First-principles data

Crystal & Symmetry & Case & Theory & Remark & Result \\
\hline
a-InGaZnO (In:Ga:Zn = 1:3:2) & - & Ga atom (bonded to 5 O; 3.88 Å from the defect) at an O vacancy (charge 0; the missing O was bonded to 1 In, 2 Ga and 1 Zn; nearest metals In at 1.6 Å, Ga at 2.0 Å, Zn at 2.1 Å, Ga at 2.2 Å and Zn at 3.6 Å) & r²SCAN & such values missed their lab check; a learned potential made the glass & quadrupole coupling C_Q of ⁷¹Ga -19.6 MHz; field-gradient asymmetry η 0.72 \\
MFM capacitor at V = 0 (film: Pca21 HfO$_2$ (111), both electrodes: Ru (0001)) & - & 6 cation planes thick, hcp Ru strained to fit the film, abrupt single-domain model, polarization counted from cubic fluorite, with 1/2 H added for each outermost cation at its top interface, polarized away from the top interface, planes counted from the interface that the polarization points away from & r2SCAN+rVV10 & not checked against measurements & density of states at the Fermi level in cation plane 1 0.020 per eV per cation; density of states at the Fermi level in cation plane 2 0.0011 per eV per cation; density of states at the Fermi level in cation plane 3 7.9e-05 per eV per cation; density of states at the Fermi level in cation plane 4 0.00029 per eV per cation; density of states at the Fermi level in cation plane 5 0.0055 per eV per cation; density of states at the Fermi level in cation plane 6 0.12 per eV per cation \\
interstitial oxygen close to the interface of o-HfO$_2$(100) with amorphous SiO$_2$ & - & 0.1 Å into the orthorhombic HfO2 from interface 1, bonded to 1 Hf + 1 O at charge +1, bonded to 1 Hf + 1 Si at charge -2 & HSE & one site in one model; this method missed its lab check & transition level above valence band of orthorhombic HfO2 (+1/0) 1.75 eV; transition level below conduction band of orthorhombic HfO2 (+1/0) 4.28 eV; transition level above valence band of amorphous SiO2 (+1/0) 2.31 eV; transition level below conduction band of amorphous SiO2 (+1/0) 5.16 eV; transition level above valence band of orthorhombic HfO2 (0/-2) 2.17 eV; transition level below conduction band of orthorhombic HfO2 (0/-2) 3.86 eV \\
metal–ferroelectric–metal stack (P4mm PbZr$_{0.5}$Ti$_{0.5}$O$_3$ (001) film, CoAl (001) electrodes with Co termination, short-circuited) & - & 16 cation planes thick, ending in (Zr,Ti)O2 below and PbO above, ordered alloy, CsCl-type CoAl strained to fit the film, abrupt single-domain model, polarized away from the top interface & LDA on r2SCAN+rVV10 geometries & the same calculation in HSE06 missed its lab check; sensitive to spin; a band edge is near the Fermi level in r2SCAN+rVV10, so carriers may spill into the film & electron barrier (interface that the polarization points away from) 1.25 eV; electron barrier (interface that the polarization points toward) 0.00 eV; hole barrier (interface that the polarization points away from) 1.11 eV; hole barrier (interface that the polarization points toward) 2.35 eV \\
strontium and molybdenum co-doped o-HfO$_2$ (Pbcn), dopant contents 3.12% Sr and 3.12% Mo of cation sites & - & relaxed lattice parameters and positions (zero stress), one Hf$_{30}$SrMoO$_{64}$ SQS, no configurational averaging & HSE06 on r2SCAN+rVV10 geometries & not checked against measurements & highest filled level relative to the polar Pca21 phase's (aligned at the anions) -0.35 eV; lowest empty level relative to the polar Pca21 phase's (aligned at the anions) 0.31 eV \\
gas-phase protolysis Mo(N(CH3)2)4 + (CH3)2NNH2 → Mo(CH3N(CH3)NH)(N(CH3)2)3 + HN(CH3)2 & - & - & PW6B95-D3(BJ)//ωB97X-D3(BJ) & the same calculation in ωB97M-V missed its lab check on transition metals' reaction enthalpies & reaction enthalpy at 298 K -6.4 kJ/mol \\
(2×1)-reconstructed Si(001) with all other surface sites left bare & - & band of the bend of SiH bonded to two Ge and Si (the lower in wavenumber of 2 such; one mode per cell) at the reacting site after the step SiH2* → SiH* + H* (bridging neighbouring atoms of two dimers in one row (Ge and Ge)), 2.4 nm² supercell & rev-vdW-DF2 & the product may have lower forms & harmonic wavenumber 451 cm-1 \\
the reaction RuCl4* + H* → RuCl3* + HCl* on Al-terminated RuAl(100) precovered with 16.7 H per nm² & - & 1.07 nm² cell & rev-vdW-DF2 & this method missed its lab check on clean surfaces' barriers; the layer rearranges into a higher form than its reference, and a lower one may exist; it may split as it lands; the barrier may be too high, as the path starts above the reactants' lowest state; only an estimate, as no saddle converged; further bonds break past the saddle & activation barrier from the separately adsorbed reactants 4.09 eV \\
cubic boron monoarsenide & - & H$_\text{i}$–Si$_\text{B}$ pair, minimum-energy configuration at every charge state & HSE & not checked against measurements & relaxation volume (charge 0) 15.8 Å³; slope of the formation energy with tensile biaxial strain in the (001) plane (charge 0) -219 meV/%; slope of the formation energy with tensile strain under uniaxial stress along [110] (charge 0, minimum over orientations) -137 meV/%; slope of the formation energy with tensile strain under uniaxial stress along [110] (charge 0, maximum over orientations) -77 meV/% \\
vacancy-compensated Gd-doped Pca2₁ HfO$_2$, Gd on 6.25% of cation sites and vacancies on 1.56% of O sites & - & (001)-oriented film at +2% epitaxial strain, biaxial, one Hf$_{30}$Gd$_2$O$_{63}$ special quasirandom structure, uniform switching through the Pbcm phase, oxygen ions passing through the cation planes & GGA-PBEsol & not checked against measurements & switching barrier 165.2 meV per formula unit; energy of the reversed state relative to the start, with the dopants left in place 4.3 meV per formula unit; spontaneous polarization (half the charge switched along c) 69.3 μC/cm² \\
*MoOF$_4$ → *MoF$_4$ + *O on Mo(110) predosed with oxygen to 10.7 atoms nm⁻² & - & 1.12 nm² surface supercell & rev-vdW-DF2 & this method missed its lab check on clean surfaces' barriers; the layer has a lower arrangement that the search missed; the layer rearranges into a higher form than its reference, and a lower one may exist & energy of the transition state relative to the gas-phase reactant -0.78 eV; energy of the transition state less that on the clean surface, both relative to the gas 2.69 eV \\
bare (0001)-oriented Ru & - & band of the rock of CH2 bonded to C and three Ru (one mode per cell) at the reacting site after the step ZnEt2 → ZnEt* + Et*, 1.0 nm² supercell & rev-vdW-DF2 & such values missed their lab check in r2SCAN+rVV10; the product may have lower forms & harmonic wavenumber 595 cm-1 \\
the reaction Si2H6* + Br* → SiH3SiH2* + HBr* on Si-terminated Mo3Si(110) precovered with 7.4 Br per nm² & - & 1.35 nm² cell & r2SCAN+rVV10//rev-vdW-DF2 & the same calculation in rev-vdW-DF2 missed its lab check on clean surfaces' barriers; the layer rearranges into a higher form than its reference, and a lower one may exist; an adsorbed state may be short-lived; the barrier may be too low, as DFT didn't follow the whole path & reverse activation barrier from the separately adsorbed products 1.16 eV \\
hydroxylated wurtzite ZnO(10$\bar{1}$0), with 3.0 terminal OH, 3.0 bridging OH and 3.0 H$_2$O per nm² of surface & - & Si atom (in Cl5Si2; bonded to 3 Cl and Si) of the adsorbed product of the step O-H* + Si2Cl6 → O-Si(SiCl3)Cl2* + HCl (SiCl3 = trichlorosilyl), adsorbed at a surface density of 0.75 × 10¹⁴ per cm² & HSE06 ΔSCF on r2SCAN+rVV10 geometries & not checked against measurements; the product may have lower forms & core-level Si 2p3/2 binding-energy shift (relative to Si bonded to 3 Cl and Si in gaseous Si2Cl6) -1.40 eV \\
tetragonal copper dialuminide (CuAl$_2$) & I4/mcm & freestanding (101) thin film (t = 0.75 nm), 12 atomic layers, Al termination top and bottom, bulk-truncated d$_{12}$(Al–Cu) = 0.34 Å, ordered N adatoms (4.3 nm⁻²) on the top face only, 300 K, I ∥ [010] & RPBE on rescaled r2SCAN geometries & not checked against measurements; partly reconstructed from the ideal cut & ballistic conductance per width 4.20 G₀/nm; ballistic conductance per cross-sectional area 0.426 ×10¹⁵ S/m²; ratio to the bulk's ballistic conductance per area 0.452; ratio to the bulk's conductivity (at the same constant relaxation time) 0.276; ratio to the clean film's ballistic conductance (along the same crystal direction) 0.642 \\
interstitial H in amorphous In-Ga-Sn-O with an In:Ga:Sn atomic ratio of 4:1:1 & - & - & HISS + transition-state theory with r2SCAN prefactors & a learned potential made the glass; the activation energy is too high, to judge by measurements on In-Ga-Zn oxides & standard deviation over samples of the activation energy of the defect's diffusivity (charge +1, 100 to 400 °C) 0.18 eV \\